Computed values

Crystal & System & Functional & Remark & Most stable charge state over the full Si bandgap [e] \\
\hline
Ti-for-Si substitution near the Si4O5N2/Si(001) interface & 3.1 Å into the Si from interface 1 & r2SCAN meta-GGA & one site in one model; shallow levels aren't counted & 0.00 \\
SiO2/Si(110) & Si dangling bond (backed by three Si, a centre of the Pb family) with N in place of the Si near the interface, 0.8 Å into the Si from interface 2 & HSE06 hybrid DFT & one site in one model; shallow levels aren't counted & 0.00 \\
B substituting for the Si of a Si dangling bond back-bonded to two N and one O, near the Si2N2O/Si(001) interface & 3.5 Å into the amorphous Si2N2O from interface 1 & HISS & one site in one model; shallow levels aren't counted & 0.00 \\
O vacancy with added NH near the interface of HfO2/SiO2 on Si(001) (model 2) & 0.0 Å into the Si from interface 1, the upper (001) face of Si against SiO2 & r2SCAN meta-GGA & one site in one model; shallow levels aren't counted & 0.00 \\
H_i near the interfaces of the ZrO2/SiO2/Si(001) stack & 0.7 Å into the amorphous SiO2 from interface 1, the upper (001) face of Si against SiO2, bonded to 2 Si at charge +1, bonded to 1 Zr at charge -1 & TASK & one site in one model; shallow levels aren't counted; its depth differs with its charge & -1 \\
fluorine–oxygen-vacancy complex in the vicinity of the Si(001)–HfO2 interface & 2.7 Å into the amorphous HfO2 from interface 1, the upper (001) face of Si against HfO2 & HSE06 hybrid DFT & one site in one model; shallow levels aren't counted; a nearby site is lower; a lower state of another sort isn't counted & 1 \\
O_i near the interfaces of the Hf0.5Zr0.5O2/SiO2/Si(001) stack & 2.8 Å into the amorphous Hf0.5Zr0.5O2 from interface 2, the first interface of SiO2 with Hf0.5Zr0.5O2, bonded to 2 Hf + 1 Zr at charge -2 & HSE06 hybrid DFT & one site in one model; shallow levels aren't counted; the defect moves or rebonds away from this site & -2 \\